[ωB97M-V without VV10//ωB97X-D3(BJ)] gaseous GeOI2, name: diiodooxogermanium (remark: not checked against measurements): mean static electronic polarizability = 15.5 Å³
[transition-state theory on r2SCAN+rVV10] bare (111) face of copper, reaction HfCp(NMe2)3 → C11H22HfN3* + H* (by C-H scission; HfCp(NMe2)3 = (cyclopentadienyl)tris(dimethylamido)hafnium) at a full inhibitor layer of 2,2,6,6-tetramethyl-3,5-heptanedione (enol) (bound by Hthd → C11H19O2* + ½ H2; 1.3 per nm²), less one molecule per cell,, 1.48 nm² cell, gas at 10 Pa (remark: not checked against measurements; the inhibitors move aside, over an unknown barrier; with estimated vibrations): Arrhenius activation energy of the reaction from the adsorbed state (250 °C) = 0.53 eV, log10 of the prefactor of the reaction from the adsorbed state in s⁻¹ (250 °C) = 12.7, log10 of the rate constant of the reaction from the adsorbed state in s⁻¹ (250 °C) = 7.6, log10 of the reaction probability per collision (250 °C) = 0.0
[PBE0-D3(BJ)/SMD//B3LYP-D4] breaking of the silicon–germanium bond of Si(OSiH3)3-GeH3, a cluster mimicking SiGe covered by its native oxide, by the HF2⁻ ion in water, 3 further explicit waters, etchant at 1 mol/L, associative path (remark: this method missed its lab check): Gibbs energy of the reactant complex relative to the separated reactants (25 °C) = 36.9 kJ/mol, Gibbs energy of the first transition state relative to the separated reactants (Si-F forms, 25 °C) = 54.8 kJ/mol, Gibbs energy of the first intermediate relative to the separated reactants (adduct, 25 °C) = 40.3 kJ/mol, Gibbs energy of the second transition state relative to the separated reactants (Si-Ge breaks, 25 °C) = 67.0 kJ/mol, Gibbs energy of the second intermediate relative to the separated reactants (with the bond broken and a new group on the center, 25 °C) = 34.1 kJ/mol, Gibbs energy of the third transition state relative to the separated reactants (2 H transfers, 25 °C) = 47.7 kJ/mol
[r2SCAN-D4/SMD//B3LYP-D4] cleavage of the In–Sb bond by HBr in water for the InCl2(H2O)-SbH2 cluster model of InSb, 3 further explicit waters, etchant at 1 mol/L, its parts already together, a path on which the metal first binds the new group (remark: this method missed its lab check; includes the metal's uptake of water; the metal may hold too few waters): Gibbs energy of the reactant complex relative to the separated reactants (25 °C) = 19.6 kJ/mol, Gibbs energy of the first transition state relative to the separated reactants (In-Br forms, 25 °C) = 29.1 kJ/mol, Gibbs energy of the first intermediate relative to the separated reactants (with the bond whole and a new group other than water on the metal, 25 °C) = -13.4 kJ/mol, Gibbs energy of the second transition state relative to the separated reactants (H transfer, 25 °C) = 67.8 kJ/mol, Gibbs energy of the second intermediate relative to the separated reactants (with the bond whole and a new group other than water on the metal, 25 °C) = 26.4 kJ/mol, Gibbs energy of the third transition state relative to the separated reactants (In-Sb breaks, 25 °C) = 32.9 kJ/mol
[HSE06 + Boltzmann transport with a constant mean free path] BaGaGe (P63/mmc), r2SCAN structure (remark: not checked against measurements): transverse orbital magnetoresistance Δρ/ρ (averaged over three axes, with field times mean free path at 100 T nm) = 0.83 %, transverse orbital magnetoresistance Δρ/ρ (averaged over three axes, with field times mean free path at 1000 T nm) = 34 %, longitudinal orbital magnetoresistance Δρ/ρ (averaged over three axes, with field times mean free path at 100 T nm) = 0.16 %, longitudinal orbital magnetoresistance Δρ/ρ (averaged over three axes, with field times mean free path at 1000 T nm) = 6.7 %
[transition-state theory on rev-vdW-DF2//r2SCAN+rVV10] amorphous SiO2 film surface with an areal OH density of 4.1/nm², reaction Mo(CO)6 → Mo(CO)5* + CO at a full inhibitor layer of 1,2,4-triazole (bound by triazole + OH* → C2H2N3* + H2O; 3.4 per nm²), 1.45 nm² cell, gas at 10 Pa (remark: not checked against measurements; one patch of a glass that a learned potential made; the slab has a lower form; with estimated vibrations): log10 of the net rate per site in s⁻¹, ignoring competing reactions (150 °C) = -17.0, log10 of the net rate per site in s⁻¹, ignoring competing reactions (250 °C) = -13.8, log10 of the net rate per site in s⁻¹, ignoring competing reactions (350 °C) = -11.6
[HSE] O interstitial in amorphous In-Zn-O (In:Zn = 1:3), at a site where it rests at charge 0 as a peroxide ion, with O bonded to Zn at 2.00 Å, Zn at 2.08 Å, Zn at 2.22 Å, and O bonded to Zn at 2.04 Å, In at 2.13 Å, Zn at 2.13 Å (remark: a learned potential made the glass; not checked against measurements, and a related check on crystals missed; the RPA puts such levels lower in energy; one site in one model): transition level below conduction band (0/-2) = 0.57 eV
[HSE] an O vacancy with added NH near the interface of amorphous HfO2 on amorphous InGa3Zn2O8, 0.7 Å into the amorphous InGa3Zn2O8 from interface 1 (remark: one site in one model; not checked against measurements): binding energy (positive if bound) relative to a free NH radical (charge 0 before and after) = 4.34 eV
[HSE06 on r2SCAN geometries] cubic zinc selenide (ZnSe) (F-43m, no. 216), (111) intrinsic stacking fault, under 2% tensile biaxial strain in the plane (remark: not checked against measurements): fault energy = 16.6 mJ/m²
[r2SCAN molecular dynamics] amorphous Si3N4 with NH2 and NH (rearranged configuration), one impact of a neutral 25 eV Ar atom, incident along the normal, on a line that passes 1.32 Å from N 3.1 Å below the top and 1.86 Å from N 2.8 Å below the top, slab at 0 K, depths below the host's highest atom, negative above it (remark: one trajectory, not a mean; a learned potential made the glass): kinetic energy of the projectile (at 35.3 fs) = 5.04 eV, kinetic energy of the projectile (at 53.1 fs) = 2.76 eV, kinetic energy of the projectile (at 82.7 fs) = 3.85 eV, kinetic energy of the projectile (at 112.5 fs) = 3.45 eV, kinetic energy of the projectile (at 143.8 fs) = 3.39 eV, kinetic energy of the projectile (at 175 fs) = 3.49 eV
[B2GP-PLYP-D3(BJ)//ωB97X-D3(BJ)] gas-phase dissociative electron attachment e⁻ + iPr-amd → (CH3)2CHNCNCH(CH3)2 + CH3⁻, parent molecule: the neutral radical of the N,N'-diisopropylacetamidinato ligand (remark: not checked against measurements): thermochemical threshold energy at 0 K = 0.86 eV
[r2SCAN+rVV10] F/Ge(100), coverage 7.8 F nm⁻², adsorbed on the clean p(2×2) buckled-dimer reconstruction, reaction 1/2 F2(g) → F(surface), 1.28 nm² cell (remark: this method missed its lab check on metals; a rebuilt layer, which a real surface needn't reach): mean reaction energy (from zero up to this coverage) = -3.69 eV, mean reaction energy (from 6.2 per nm² up to this coverage) = -3.47 eV
[B3LYP-D4/C-PCM] the intermediate in the aqueous cleavage of the Zn-O bond of Zn(OH)(H2O)2-OIn(OH)2(H2O) (a cluster model of an oxide of In, Ga, Zn or Sn, such as IGZO or ITO) by H2O2 (keeping its O-O bond), 3 further explicit waters, etchant at 1 mol/L, a path on which the metal first binds the new group; at this point: with the bond whole and a new group other than water on the metal: Zn-O distance (bond to the leaving group) = 2.023 Å
[ωB97M-V/SMD//B3LYP-D4 with 12 explicit outer waters] the aqueous equilibrium [Zn(C2H8N2)(H2O)4]²⁺ + C2H8N2 ⇌ [Zn(C2H8N2)2(H2O)2]²⁺ + 2 H2O, ligand, in any protonation state: ethylenediamine (remark: this method missed its lab check; the method's mean absolute error on like measurements is 1.8 log units; a structure keeps a stray imaginary mode): log10 of the binding constant at 25 °C = 7.6, standard Gibbs energy of reaction at 25 °C = -43.4 kJ/mol
[HSE06 on r2SCAN+rVV10 geometries] 5-layer stack of GaS in AbbA CaaC AbbA CaaC AbbA stacking, sites lettered from the bottom, anions in capitals (remark: not checked against measurements): theoretical band gap = 2.52 eV
[rev-vdW-DF2] Ir(CH2CHCH2)(CO)3* + O* → Ir(CH2CHCH)(CO)3* + OH* on Ir(211) (remark: this method missed its lab check; the barrier may be far too high, as the path may not begin at the reactant's lowest pose; further bonds break past the saddle): activation barrier from the separately adsorbed reactants = 1.90 eV